Computed values

Within RPBE//rev-vdW-DF2, PH3(ads) → PH2(ads) + H(ads) on RuAl(110) with mixed Al/Ru termination (remark: the saddle is mainly another motion than the bond's breaking) is found to have an E_a from the adsorbed reactant of 0.11 eV and a transition-state energy referenced to the vapor-phase reactant of -1.12 eV.